Simulation summary

Compound	Space group	Case	Theory	Remark	Result
product adduct in the gas-phase ligand-exchange reaction of MoO2Cl2 with SiH(CH3)3 to give MoH(O)2Cl and SiCl(CH3)3	-	singlet state	PW6B95-D3(BJ)//ωB97X-D3(BJ)	not checked against measurements	enthalpy at 298 K relative to the separated reactants -10.4 kJ/mol
a 5-layer stack of MoS2 in AbA CaC BcB CbC BcB stacking	-	sites lettered from the bottom, anions in capitals	HSE06-D3(BJ) on r²SCAN+rVV10 geometries	not checked against measurements	electrostatic potential step (vacuum above minus below) 102.8 mV; out-of-plane 2D polarization (positive upward) 0.910 pC/m
gaseous AuMe3⁻	-	doublet, anion of: trimethylgold	ωB97X-D3(BJ)	-	zero-point energy 2.832 eV
PF3 adsorbate on Rh(111)	-	-	rev-vdW-DF2	-	zero-point energy change on adsorption 0.05 eV; net Bader charge on the adsorbate 0.08 e; work function change on adsorption (one adsorbate per 1.01 nm²) 0.09 eV; highest harmonic wavenumber of the adsorbate 822 cm-1
gas-phase reaction MoCl5 + Si(O)(OSiH3)2 → Mo(OSiCl(OSiH3)2)Cl4	-	second reactant: a molecular model of a silanone, which is an Si=O; surface modeled: silica	ωB97X-D3(BJ)	-	reaction entropy at 298 K and 1 bar -199.1 J/(mol K); zero-point contribution to the reaction enthalpy 7.4 kJ/mol
clean Mo(110) surface	-	intact adsorbed CoCp(CO)2, adsorbate coverage of 0.89 per nm²	r²SCAN on r²SCAN+rVV10 geometries	-	work function with the adsorbate 3.98 eV
Cu	Fm-3m, no. 225	substitutional vanadium	GGA-PBEsol	this method missed its lab check	change in formation energy at a hydrostatic volume change of -1.5% 48 meV; change in formation energy at a hydrostatic volume change of +1.5% -46 meV; change in formation energy at -2% biaxial strain in the (111) plane 73 meV; change in formation energy at +2% biaxial strain in the (111) plane -84 meV; change in formation energy at -1% strain under uniaxial stress along [100] 3 meV; change in formation energy at +1% strain under uniaxial stress along [100] -8 meV
orthorhombic antipolar HfO2 (space group No. 61, Pbca) containing yttrium on 18.8% of its cation sites and charge-balancing oxygen vacancies on 4.69% of its O sites	-	zero external stress, random alloy modelled by one Hf26Y6O61 SQS	HSE06 on r²SCAN+rVV10 geometries	not checked against measurements; a more distorted form of the stress-free antipolar phase is lower	theoretical band gap (counting any defect levels) 5.60 eV
Ni(NH2)⁺ → Ni⁺ + NH2 (gas phase)	-	-	ωB97M-V//ωB97X-D3(BJ)	not checked against measurements; the double hybrid and the other functionals disagree	dissociation energy at 0 K 2.77 eV
wurtzite GaN	P63mc	interstitial Ni, in the lowest form on its migration path	r²SCAN	not checked against measurements	relaxation volume (charge 0) 13.1 Å³
Hf0.5Zr0.5O2:Mg (Pca2₁, 3.12% cation-site substitution, 1.56% of O sites vacant for charge balance)	-	(111) film, biaxial strain ε = -1%, one quasi-random cation arrangement in a Zr16Hf15MgO63 cell	r²SCAN	not checked against measurements	lattice constant a 5.235 Å; lattice constant b 5.040 Å; lattice constant c 5.071 Å
H-terminated Si(111) with one H per top-layer Si atom	-	etch step (*Si)GeH(OH)2 → *SiH + Ge(OH)2(g) (Ge(OH)2 leaving), 1.15 nm² slab cell	ωB97M-V//r²SCAN+rVV10 with a CCSD(T) cluster correction	r2SCAN+rVV10 missed its lab check on barriers	activation barrier 1.89 eV; reverse barrier (from the adsorbed products) 1.42 eV
bare Ir(111)	-	O atom (in C4O4W; bonded to C; O-C 1.15 Å; one of 3 alike) of reacted W(CO)6 (split into C4O4W (on Ir) and 2 × CO (on Ir)), coverage 0.98 per nm²	r²SCAN+rVV10	other products may be lower	height above the adsorbate-free surface's top heavy atom 3.4 Å
V_O with 2 added H near the a-SiO2/a-InGaZnO4 interface	-	distance from interface 1 into the amorphous SiO2: 0.3 Å	HSE	one site in one model; a nearby site is lower; a lower state of another sort isn't counted; not checked against measurements	binding energy (positive if bound) relative to 2 separate atoms of interstitial H 4.1 Å into the amorphous SiO2 (Fermi level at the CBM of amorphous InGaZnO4) 2.46 eV
CuAu-ordered Ga0.5Al0.5As	-	gallium-site sodium, ordered alloy, at the chemical-potential limit that minimizes the defect formation energy, μ_Na = -0.85 eV and μ_Ga = -0.72 eV referenced to the elements	r²SCAN with HSE06 band edges	not checked against measurements	formation energy with Fermi level at valence band top (charge 0) 3.15 eV; formation energy with Fermi level at valence band top (charge -1) 3.28 eV; formation energy with Fermi level at valence band top (charge -2) 3.86 eV; formation energy with Fermi level in mid gap 2.01 eV
pair of neutral Rh and Cd atoms in vacuum	-	lowest electronic state found, relative to the separated-atom limit	scalar-relativistic LDA	not checked against measurements	interaction energy (2.4 Å apart) -1.685 eV